DFT results

We ran LAK on r²SCAN geometries on an O atom (bonded to 2 In and 1 Ga; 2.53 Å from the defect) at an O vacancy (charge +2; the missing O was bonded to 3 In and 1 Zn; nearest metals Zn at 1.7 Å, In at 2.2 Å, In at 2.3 Å, Ga at 3.1 Å and Ga at 3.3 Å) in amorphous-phase InGaZnO4 (remark: such values missed their lab check; a learned potential made the glass; includes a lasting rearrangement of the glass) and found that its ¹⁷O quadrupole coupling constant (C_Q) is 4.97 MHz.